Simulation summary

Calculations on Al4Ag3MgSr2 (space group P-4m2) with GGA-PBEsol yield a lattice constant a of 4.412 Å and a lattice constant c of 11.32 Å.

Calculations on Mg substituting for Al in CsAlTe2 (space group I4/mcm) (1 in 8) with r²SCAN yield a lattice constant a of 9.186 Å, a lattice constant c of 7.239 Å, a mean distance from the doped site to its 4 nearest neighbours of 2.825 Å and a change in volume per atom of 0.352 %.

With r²SCAN, we obtain for Pt4Ti4Ge3Si (space group R3m) a lattice constant a of 4.190 Å and a lattice constant c of 41.09 Å.

With r²SCAN, we obtain for an In dopant on a Zn site (In_Zn) (site 2 of 4) in Zn4Mg2S5Se (space group Cm) (1 in 12) a lattice constant a of 14.60 Å, a lattice constant b of 3.925 Å, a lattice constant c of 9.406 Å, a mean distance from the doped site to its 4 nearest neighbours of 2.668 Å and a change in volume per atom of 2.435 %.

With HSE, we obtain for a Br dopant on a Cl site (Br_Cl) (4-fold site) in AuRbCl4 (space group C2/c) (1 in 24) a lattice constant a of 12.66 Å, a lattice constant b of 6.037 Å, a lattice constant c of 10.36 Å, a mean distance from the doped site to its nearest neighbour of 2.415 Å and a change in volume per atom of 0.997 %.

Calculations on a Ge dopant on an Al site (Ge_Al) in Al2Te5 (space group C2/m) (1 in 10) with r2SCAN+D3(BJ) yield a lattice constant a of 13.71 Å, a lattice constant b of 4.176 Å, a lattice constant c of 9.923 Å, a mean distance from the doped site to its 4 nearest neighbours of 2.760 Å and a change in volume per atom of 0.078 %.

Calculations on a Zn dopant on a Ga site (Zn_Ga) (site 3 of 3) in Ga5InP6 (space group Pmm2) (1 in 10) with GGA-PBEsol yield a lattice constant a of 3.882 Å, a lattice constant b of 11.73 Å, a lattice constant c of 5.481 Å, a mean distance from the doped site to its 4 nearest neighbours of 2.340 Å and a change in volume per atom of -0.344 %.

Calculations on a Cr dopant on a vanadium site (Cr_V) (site 3 of 3) in SnV3O8 (space group P1) (1 in 9) with HSE yield a lattice constant a of 3.789 Å, a lattice constant b of 6.387 Å, a lattice constant c of 6.558 Å, a mean distance from the doped site to its 5 nearest neighbours of 1.984 Å and a change in volume per atom of 0.088 %.

Calculations on a Te dopant on an As site (Te_As) in SnMgPAs (space group I2_12_12_1) (1 in 8) with r²SCAN yield a lattice constant a of 5.941 Å, a lattice constant b of 6.077 Å, a lattice constant c of 11.88 Å, a mean distance from the doped site to its 4 nearest neighbours of 2.835 Å and a change in volume per atom of 1.974 %.

Calculations on a Pb dopant on a Hg site (Pb_Hg) in zinc-blende HgSe (1 in 16) with r²SCAN yield a lattice constant a of 6.222 Å, a mean distance from the doped site to its 4 nearest neighbours of 2.916 Å and a change in volume per atom of 1.859 %.

With r2SCAN+D3(BJ), we obtain for an I dopant on a Te site (I_Te) (site 1 of 3) in Mo2W2S5Te3 (space group Pm) (1 in 6) a lattice constant a of 5.697 Å, a lattice constant b of 3.293 Å, a lattice constant c of 13.09 Å, a mean distance from the doped site to its 3 nearest neighbours of 2.782 Å and a change in volume per atom of -0.252 %.

With r²SCAN, we obtain for a B dopant on a C site (B_C) (next to 2 Ta and 4 Ti) in NbTaTi2C4 (space group Pmmm) (1 in 16) a lattice constant a of 3.124 Å, a lattice constant b of 4.408 Å, a lattice constant c of 6.249 Å, a mean distance from the doped site to its 6 nearest neighbours of 2.232 Å and a change in volume per atom of 0.589 %.

Calculations on Bi4SnSc5 (space group I4/m) with r²SCAN yield a lattice constant a of 9.470 Å, a lattice constant c of 5.988 Å, a density of 7.295 g/cm³, a mean distance to the nearest neighbour of 2.969 Å and a shortest distance between two atoms of 2.944 Å.

With r²SCAN, we obtain for a Cl dopant on a Te site (Cl_Te) in Ga2Se2Te (space group I4_1md) (1 in 8) a lattice constant a of 7.375 Å, a lattice constant c of 10.81 Å, a mean distance from the doped site to its 2 nearest neighbours of 2.401 Å and a change in volume per atom of 0.729 %.

With HSE, we obtain for a Ti dopant on a vanadium site (Ti_V) in V2Sr2O7 (space group C2/m) (1 in 6) a lattice constant a of 7.644 Å, a lattice constant b of 9.637 Å, a lattice constant c of 5.091 Å, a mean distance from the doped site to its 4 nearest neighbours of 1.803 Å and a change in volume per atom of 1.294 %.

With GGA-PBEsol, we obtain for a (010) thin film of Au4TiMg (about 9 Å thick ({001} on the underlying tetragonal axes)) a lattice constant a of 4.805 Å, a lattice constant b of 4.826 Å, a mean distance to the nearest neighbour of 2.760 Å and a height between the outermost atoms of 7.172 Å.